DFT results

bare tetragonal SrTiO3(001), SrO-ended, etch step *OH + *OH → *O + H2O(g) (H2O forming from OH and a neighbouring OH; once the site has reacted with 2 HCl), 1.21 nm² cell / r2SCAN+rVV10 (remark: the saddle covers only a later part of the step) / Bader charge of the reacting Ti atom in the activated complex 2.27 e / Bader charge of the reacting H atom in the activated complex 0.62 e
surface reaction CH3N(C)CH2_ads → CH3N(C)CH_ads + H_ads on single-crystal Ru(0001) / harmonic transition-state theory on RPBE//rev-vdW-DF2 / log10 of the forward rate constant in s⁻¹ at 200 °C 7.3 / log10 of the forward rate constant in s⁻¹ at 300 °C 8.4 / log10 of the forward rate constant in s⁻¹ at 400 °C 9.2 / log10 of the reverse reaction rate per site in s⁻¹ at unit coverages and 300 °C 7.5
amorphous SiO2 with 4.1 OH per nm², reaction [C7H17NO2Si]H* + Hf(NMe2)4 → [C7H17NO2Si]Hf(NMe2)3* + HNMe2 (Hf(NMe2)4 = tetrakis(dimethylamido)hafnium) at a full inhibitor layer of (3-aminopropyl)triethoxysilane (bound by APTES + H* → SiC7H18NO2* + C2H6O; 1.4 per nm²), 1.45 nm² cell, gas at 10 Pa / transition-state theory on optB88-vdW//r2SCAN+rVV10 (remark: not checked against measurements; a higher saddle may lie on the way; one patch of a glass that a learned potential made; the slab has a lower form; with estimated vibrations) / log10 of the first-order rate constant for reaction of the adsorbed species, in s⁻¹, at 250 °C 9.1
interstitial H near the interface of SiO2 on 4H-SiC(1-100), 5.6 Å into the amorphous SiO2 from interface 2, bonded to 1 O at charge +1, bonded to 1 Si at charge -1 / HSE (remark: one site in one model; this method missed its lab check) / +1/-1 CTL referenced to the 4H-SiC VBM 2.21 eV / +1/-1 transition level below the CBM of 4H-SiC 0.92 eV / ε(+1/-1) − E_VBM, a-SiO2 4.56 eV / CTL (+1/-1) depth below the a-SiO2 CBM 2.91 eV
reaction RhF2(NH2)(g) + e⁻ → RhF(NH2)⁻(g) + F(g) / B2GP-PLYP-D3(BJ)//ωB97X-D3(BJ) (remark: not checked against measurements; a ground state's spin is unsure) / reaction threshold energy from thermochemistry at 0 K 1.35 eV
clean (110) facet of Mo, MoOF4 adsorbed on a full inhibitor layer of aniline (bound by aniline → C6H6N* + ½ H2; 2.6 per nm²), simulation cell cross-section 1.54 nm² / optB88-vdW//r2SCAN+rVV10 (remark: not checked against measurements; its electronic state is in doubt; the adsorbed precursor is ionized, so this holds only at about one per cell) / adsorption energy for molecular (undissociated) adsorption, negative if favorable -1.68 eV
clean Si(001)-(2×1) with rebonded SB steps, reaction SiHCl3(g) → SiCl3* + H* (dissociative adsorption) at two neighbouring rebonded atoms at a step's foot (bare Si and bare Si), periodic surface cell, 4.73 nm² / HSE06-D3(BJ)//r2SCAN+rVV10 (remark: r2SCAN+rVV10 missed its lab check on barriers; a structure isn't fully relaxed; the steps were kept buckled, though a level form with spins is lower in some methods) / Ea (relative to the adsorbed state) 0.13 eV / apparent activation energy (TS relative to the separated reactants) -0.53 eV / energy barrier of the reverse step 2.32 eV / overall kinetic barrier (largest cumulative energy climb between any state and a later one) 0.13 eV
CoSi (cobalt monosilicide) [P2_13, #198], self-supporting film (orientation (100), thickness 1.1 nm), 20-atomic-layer slab, Co/Si termination on both sides, each cleaved 1.32 Å above the next Co/Si layer, in-plane current along the less conductive <100> direction at 300 K / PBEsol on rescaled r2SCAN geometries (remark: not checked against measurements; functionals differ widely on its moments) / ballistic conductance divided by width (Gb/W) 3.71 G₀/nm / Sharvin conductance per unit cross section GSh/A 0.262 ×10¹⁵ S/m² / bulk-normalized ballistic conductance per area 3.47 / bulk-normalized conductivity (CRTA, same τ as bulk) 2.51 / G↑/(G↑ + G↓) in the ballistic limit (↑ = majority spin) 48 %
β-trisilicon tetranitride, Ti incorporated on the Si sublattice (Ti_{Si}), charge -2, spin 1, about Cs symmetry, nucleus: Si with 4 N at 1.64 to 1.74 Å, 3.17 Å from the atom with the most spin / r2SCAN on HSE06 geometries / local spin population from Voronoi analysis 0.012 electrons
substitutional hydrogen on an oxygen site, H_O, in amorphous indium gallium zinc oxide (In:Ga:Zn = 3:1:2) / DD-PBE0 (remark: a learned potential made the glass; not checked against measurements; in r2SCAN it would probably ionise first at some sites) / site-to-site spread (SD) of the lowest single-jump barrier, metal-site H to OH, q = +1 0.45 eV / site-to-site standard deviation of the lowest H hopping barrier, metal-to-metal hops, q = +1 0.46 eV
monoclinic gallia, defect pair of C incorporated on the O sublattice and N incorporated on the O sublattice (C_{O}–N_{O}), charge +3, on the O site with 3 Ga at 1.84 to 1.94 Å, atom: N with 1 C at 1.29 Å and 2 Ga at 1.97 to 2.06 Å, part of the defect / HSE06 ΔSCF on r2SCAN geometries (remark: such values missed their lab check) / N 1s XPS chemical shift vs. N on the O site (q = -1) 3.62 eV
clean NiAl(110), surface Al atom (bonded to 6 Ni and 2 Al, and to O of the adsorbate; 0.2 Å above the adsorbate-free surface's top heavy atom; one of 2 alike) beside intact adsorbed Ti(OMe)4, coverage = 1.08/nm2 / r2SCAN on r2SCAN+rVV10 geometries / ground-state Bader charge of Al 1.84 e / Bader charge on core-ionised Al, counting the hole's positive charge 0.52 e
Ta(NMe2)5 adsorbed on bare amorphous InGaZnO4, molecular adsorption, coverage 0.86 nm⁻² / rev-vdW-DF2//r2SCAN+rVV10 (remark: not checked against measurements; partly dissociated, with a bond stretched by over 18%; one small patch, and a learned potential made the glass; at best metastable, as a reacted form is lower in r2SCAN+rVV10; a bond of the surface opens) / adsorption energy, negative when adsorption is favourable -2.94 eV
Si–O bond cleavage at SiF2-O in the SiF2O(SiH2O) ring (a cluster model of strained SiO2) by HF in aqueous solution, 3 additional explicit water molecules, 1 M etchant, associative mechanism / ωB97M-V/SMD//B3LYP-D4 (remark: this method missed its lab check; rough, as its top isn't a saddle) / in vacuo electronic energy contribution to the free energy of activation at 25 °C -22.3 kJ/mol / contribution of implicit solvation to the free energy of activation at 25 °C 6.9 kJ/mol / ZPE contribution to ΔG‡ at 25 °C 2.6 kJ/mol / thermal enthalpy term in the activation free energy at 25 °C 2.7 kJ/mol / contribution of the entropy of activation to ΔG‡ at 25 °C (−TΔS‡) 43.1 kJ/mol
aqueous Si-Ge scission with OH⁻ as the etching species (Si(GeH3)2F-GeH3 cluster for SiGe), 3 additional explicit water molecules, 1 M etchant, associative mechanism / ωB97M-V/SMD//B3LYP-D4 (remark: this method missed its lab check; ωB97M-V's barriers for Ge and SiGe are far above those from measured etch rates) / in vacuo electronic energy contribution to the free energy of activation at 25 °C -96.6 kJ/mol / contribution of implicit solvation to the free energy of activation at 25 °C 67.8 kJ/mol / ZPE contribution to ΔG‡ at 25 °C 2.9 kJ/mol / thermal enthalpy term in the activation free energy at 25 °C -2.7 kJ/mol / contribution of the entropy of activation to ΔG‡ at 25 °C (−TΔS‡) 61.3 kJ/mol
clean (111) facet of Cu, bis(ethylcyclopentadienyl)ruthenium adsorbed on a full inhibitor layer of 2,2,6,6-tetramethyl-3,5-heptanedione (enol) (bound by Hthd → C11H19O2* + ½ H2; 1.3 per nm²), 1.48 nm² slab cell, gas phase at 10 Pa / transition-state theory on rev-vdW-DF2//r2SCAN+rVV10 (remark: not checked against measurements; the inhibitors move aside, over an unknown barrier; with estimated vibrations) / log₁₀ of the equilibrium fractional surface coverage of the undissociated molecule at 250 °C, reactions excluded -8.9
polar orthorhombic (Pca21) Hf0.5Zr0.5O2 with uncompensated vacancies on 6.25% of the O sites, stress-free, one quasi-random Hf16Zr16O60 cell, single domain, axis 1 the long one and 3 along the polarization as counted from fluorite / GGA-PBEsol (remark: not checked against measurements) / C11 362 GPa / C22 353 GPa / C33 295 GPa / C23 113 GPa / C13 110 GPa / C12 152 GPa
a-HfO2 slab with 6.7 surface OH per nm², reaction O-H* + HfCp2Cl2 → O-Hf(C5H5)Cl2* + CpH (HfCp2Cl2 = dichlorobis(cyclopentadienyl)hafnium) at a full inhibitor layer of acetic acid (bound by AcOH + OH* → C2H3O2* + H2O; 6.7 per nm²), less one molecule per cell,, 1.19 nm² slab cell, gas phase at 10 Pa / transition-state theory on r2SCAN+rVV10 (remark: not checked against measurements; a surface atom is drawn up, over an unknown barrier; from a constrained structure, not a true saddle; one patch of a glass that a learned potential made; the true top may be higher; with estimated vibrations) / log10 of the site-normalised net rate (s⁻¹) at 150 °C, parallel reactions not considered -12.0 / log10 of the site-normalised net rate (s⁻¹) at 250 °C, parallel reactions not considered -10.1 / log10 of the site-normalised net rate (s⁻¹) at 350 °C, parallel reactions not considered -8.9
gaseous Rh(SiH3)(CO)2, name: dicarbonyl(silyl)rhodium / ωB97X-D3(BJ) / Hirshfeld partial charge on rhodium 0.10 e / q_Hirshfeld(SiH3) -0.09 e / net Hirshfeld charge of each carbonyl (CO) ligand 0.00 e
a-Al2O3 slab with 7.2 surface OH per nm², reaction [C2H3O2]* + Ru(tmm)(CO)3 → [C2H3O2]Ru(tmm)(CO)2* + CO (Ru(tmm)(CO)3 = tricarbonyl(trimethylenemethane)ruthenium) at a full inhibitor layer of acetic acid (bound by AcOH + OH* → C2H3O2* + H2O; 5.4 per nm²), less one molecule per cell,, simulation cell cross-section 1.11 nm² / r2SCAN+rVV10 (remark: an unconfirmed saddle; one patch of a glass that a learned potential made; the reference layer relaxed to a lower form; the slab has a lower form) / dTS(Ru–O), reacting atoms 2.67 Å / dTS(Ru–C), reacting atoms 2.75 Å
electron-induced dipolar dissociation of gaseous Si(O)HBr into H⁻ and SiOBr⁺ / CCSD(T)//ωB97X-D3(BJ) (remark: not checked against measurements) / reaction threshold energy from thermochemistry at 0 K 11.78 eV
H-terminated Si(001)-(2×1) with a subsurface C neighbour (one atom, just below the reaction site), reaction PH3(g) + H* → PH2* + H2(g) (exchange with a surface group; the two bonds swap partners) at a surface Si atom, periodic surface cell, 2.36 nm² / ωB97M-V//r2SCAN+rVV10 (remark: not checked against measurements) / Ea (relative to the adsorbed state) 2.43 eV / apparent activation energy (TS relative to the separated reactants) 2.16 eV / energy barrier of the reverse surface reaction, from adsorbed products 2.39 eV / ΔE‡_overall, largest rise from any state to a subsequent one, desorption step included 2.43 eV
acid hydrolysis of the Si–N bond of Si(OH)2-NH in the Si(OH)2NH(SiH2NH) ring (silicon nitride cluster model) with H3O⁺ in aqueous solution, 3 additional explicit water molecules, 1 M etchant, associative mechanism / DLPNO-CCSD(T)/CBS//B3LYP-D4 plus ωB97M-V/SMD solvation (remark: this method missed its lab check; in ωB97M-V/SMD it lies below a neighboring minimum, so is no barrier from that side) / free-energy change from the separated reactants to the second transition state (Si–N bond scission accompanied by hydrogen transfer) at 25 °C -27.4 kJ/mol
gas-phase dissociative electron attachment e⁻ + SnEtCl3 → SnEtCl2⁻ + Cl / PBE0-D3(BJ)//ωB97X-D3(BJ) (remark: not checked against measurements) / reaction threshold energy from thermochemistry at 0 K 0.74 eV